Calculated properties

| Compound | Symmetry | System | Functional | Remark | Eb (Marcus), electron capture, q = +1 [eV] | Eb (Marcus), hole capture, q = 0 [eV] |
|---|---|---|---|---|---|---|
| diamond cubic elemental silicon | #227 | complex formed by oxygen in an interstitial position and gold on a lattice site (O(i)–Au(Si)), net spin moment: 0 μB for charge +1, 1 μB for charge 0 | HISS | such barriers missed their lab check, and real ones can be far lower | 1.86 | 0.12 |